Computed values

- 3C-SiC in F-43m, Nb on Si's site, charge +1, no free-carrier scattering: PBEsol (partly with r²SCAN force constants) + T-matrix and Boltzmann transport (remark: the same calculation in r2SCAN missed its lab check on dopants that give free carriers; the defect's scattering is probably a little low; may not be converged in the phonon mesh; rough, as it's largely extrapolated to long waves; from a small supercell, whose images affect the defect strongly) lattice thermal conductivity at 300 K (1e21 defects/cm³) 69.2 W/(m K)
- pseudomorphic Os overlayer on Ir(110): r²SCAN+rVV10 (remark: this method missed its lab check on wetting) energy per atom to add monolayer 1 from the unstrained bulk metal (negative if it wets) 0.42 eV, energy per atom to add monolayer 2 from the unstrained bulk metal 0.06 eV, energy per atom to add monolayer 3 from the unstrained bulk metal 0.16 eV, change in surface energy from the first monolayer, against the bulk metal 0.65 J/m², binding energy per atom of the first monolayer against free atoms (positive if bound) 8.14 eV, energy per atom to bury the first monolayer under the substrate's top layer -0.39 eV
- clean Mo(110), surface Mo atom (bonded to 10 Mo, and to Cl of the adsorbate; level with the adsorbate-free surface's top heavy atom; one of 4 alike) beside reacted AlCl3 (split into AlCl (on Mo) and 2 × Cl (on Mo)), coverage 0.89 per nm²: r²SCAN+rVV10 (remark: other products may be lower) shortest bond length Mo-Mo 2.60 Å, longest bond length Mo-Mo 3.16 Å, bond length Mo-Cl (to the adsorbate) 2.51 Å
- hydroxylated wurtzite ZnO(0001) (5.6 bridging OH/nm²), surface Zn atom (bonded to 3 O, and to Cl of the adsorbate; 1.1 Å below the adsorbate-free surface's top heavy atom; one of 2 alike) beside the adsorbed product of the step O-H* + ZrCl4 → O-ZrCl3* + HCl, coverage 0.92 per nm²: r²SCAN ΔSCF on r²SCAN+rVV10 geometries (remark: its lab check passed, but had no case like this; the slab has an unscreened polarization field; the slab's own field lowers the top's lines by roughly 0.2 eV against the substrate's; its calibration, in a metal, may not carry over; the product may have lower forms) core-level Zn 2p3/2 binding energy (from the vacuum level of the adsorbate-free surface, calibrated to one measured line) 1024.55 eV